Calculated properties

a-InGaZnO₄ terminated by OH at an areal density of 6.9 nm⁻², band of the rock of CH3 bonded to Si (mixed with the antisymmetric Si-C stretch of CH3 bonded to Si; the 3rd highest in wavenumber of 3 such; one mode per cell) at the reacting site before the step O-H* + O-SiMe2(NMe2)* → (O)2SiMe2* + HNMe2 (earlier: SiMe2(NMe2)2 binds at O-H and loses NMe2 as HNMe2), supercell cross-section 1.2 nm²; PBEsol (remark: not checked against measurements; one small patch, and a learned potential made the glass); per-cell infrared absorption intensity for light polarized normal to the surface 1.6 km/mol
clean MgO(100) slab, band of the rock of CH3 bonded to Si (mixed with the antisymmetric Si-C stretch of CH3 bonded to Si; the 3rd highest in wavenumber of 3 such; one mode per cell) at the reacting site after the step SiMe3(NMe2) → SiMe3* + NMe2*, supercell cross-section 1.4 nm²; r²SCAN+rVV10 (remark: not checked against measurements; the product may have lower forms); per-cell infrared absorption intensity for light polarized normal to the surface 0.0 km/mol
α-cristobalite SiO2(101) with 4.9 single silanols per nm², band of the bend of OH bonded to Mo (one mode per cell) at the reacting site before the step O-MoCl3(OH)* + H2O → O-MoCl2(OH)2* + HCl (earlier: MoCl5 binds at O-H and loses Cl as HCl, then H2O replaces the grafted group's Cl with OH, releasing HCl), 1.6 nm² cell; rev-vdW-DF2 (remark: not checked against measurements); per-cell infrared absorption intensity for light polarized normal to the surface 0.2 km/mol
Si(111) slab with H atoms on the remaining surface sites, band of the Si-H stretch of SiH bonded to three Si (one mode per cell) at the reacting site after the step SiH4(g) → SiH3* + H* (at two neighbouring top atoms (bare Si and bare Si)), supercell cross-section 1.2 nm²; r²SCAN+rVV10 (remark: not checked against measurements; the product may have lower forms); per-cell infrared absorption intensity for light polarized normal to the surface 11 km/mol